Computed values

* NiSi, (001) film, about 8 Å thick: DFT-PBE (remark: doubtful) density of states within about 0.2 eV of the Fermi level 0.504 states/eV per atom
* WGeSi, (110) film, about 9 Å thick, with Pt for the outermost Ge: DFT-PBEsol density of states within about 0.2 eV of the Fermi level 0.658 states/eV per atom
* CoFe<sub>2</sub>Mn (space group P4mm): rev-vdW-DF2 density of states within about 0.2 eV of the Fermi level 0.795 states/eV per atom, mean Fermi velocity 2.246 10⁵ m/s, spin polarisation near the Fermi level 52.37 %, largest spin moment on one atom 2.584 μB
* FeNiB2 (space group Amm2): RPBE density of states within about 0.2 eV of the Fermi level 0.379 states/eV per atom, mean Fermi velocity 3.538 10⁵ m/s, spin polarisation near the Fermi level 12.60 %, largest spin moment on one atom 1.197 μB
* AlCoAg (space group I4mm): DFT-PBEsol density of states within about 0.2 eV of the Fermi level 0.482 states/eV per atom, mean Fermi velocity 4.245 10⁵ m/s
* C49 ZrSi<sub>2</sub>, (001) slab, film 3.7 angstroms in thickness: DFT-r2SCAN density of states within about 0.2 eV of the Fermi level 0.476 states/eV per atom
* AlNaGe (space group P4/nmm): RPBE density of states within about 0.2 eV of the Fermi level 0.142 states/eV per atom
* α-AgF<sub>2</sub> (space group Pbca), atomically thin sheet, 2-layer stack: PBE+D3 density of states within about 0.2 eV of the Fermi level 0.632 states/eV per atom
* Nb<sub>2</sub>AsP (space group Imm2): DFT-PBE (remark: doubtful) density of states within about 0.2 eV of the Fermi level 0.184 states/eV per atom, mean Fermi velocity 3.075 10⁵ m/s
* Al<sub>5</sub>Ga (space group C2/m), (100) slab, film 6.0 angstroms in thickness: DFT-r2SCAN (remark: doubtful: the k-mesh, or the interpolation on it, may be too coarse) density of states within about 0.2 eV of the Fermi level 0.406 states/eV per atom
* BiLa<sub>4</sub>Sb (space group I4mm), (100) slab, film 9.4 angstroms in thickness: DFT-PBE density of states within about 0.2 eV of the Fermi level 1.459 states/eV per atom
* FePt, (110) film, about 11 Å thick ({100} on the underlying cubic axes), with Ni for the outermost Fe: DFT-PBEsol density of states within about 0.2 eV of the Fermi level 0.783 states/eV per atom, spin polarisation near the Fermi level -27.86 %, largest spin moment on one atom 2.995 μB
* TiN, (001) slab, film 6.4 angstroms in thickness: PW91 density of states within about 0.2 eV of the Fermi level 0.403 states/eV per atom
* Cr (space group Im-3m), (111) slab, film 7.3 angstroms in thickness: DFT-r2SCAN density of states within about 0.2 eV of the Fermi level 0.853 states/eV per atom
* TaNbC2 (space group P4/mmm), (110) surface, 8.9 Å film: PBE+SOC (remark: doubtful) density of states within about 0.2 eV of the Fermi level 0.413 states/eV per atom
* CuSrP (space group P6<sub>3</sub>/mmc): DFT-PBE (remark: doubtful) density of states within about 0.2 eV of the Fermi level 0.082 states/eV per atom
* TiZrSe<sub>4</sub> (space group P2/m): DFT (LDA) density of states within about 0.2 eV of the Fermi level 0.236 states/eV per atom
* MoW<sub>2</sub> (space group P-3m1), (10-10) slab, film 15.4 angstroms in thickness: DFT-r2SCAN density of states within about 0.2 eV of the Fermi level 0.544 states/eV per atom
* PtMo, (100)-oriented film, approximately 11 Å in thickness, {0001}-oriented with respect to the parent hexagonal axes: DFT (LDA) density of states within about 0.2 eV of the Fermi level 0.979 states/eV per atom
* HfZrMo2C4 (space group C2/m): DFT-PBEsol density of states within about 0.2 eV of the Fermi level 0.323 states/eV per atom
* VNb<sub>3</sub>N<sub>4</sub> (space group P-6m2), (11-20) slab, film 5.8 angstroms in thickness: DFT-PBE density of states within about 0.2 eV of the Fermi level 0.713 states/eV per atom
* WC-type NbN (space group P-6m2), (11-20) slab, film 5.9 angstroms in thickness: DFT (LDA) density of states within about 0.2 eV of the Fermi level 0.650 states/eV per atom
* TaSe<sub>2</sub> (space group P6<sub>3</sub>/mmc), atomically thin sheet, 3-layer stack: DFT (LDA) density of states within about 0.2 eV of the Fermi level 0.786 states/eV per atom
* 1T-CrTe2 (space group P-3m1): DFT-PBEsol density of states within about 0.2 eV of the Fermi level 0.534 states/eV per atom, mean Fermi velocity 4.992 10⁵ m/s, spin polarisation near the Fermi level 44.97 %, largest spin moment on one atom 2.614 μB